First-principles data

PdNiSi$_{2}$(010) slab (P2$_{1}$/m), 10.2 Å thin film; GGA-PBEsol; density of states within about 0.2 eV of the Fermi energy: 0.376 states/eV per atom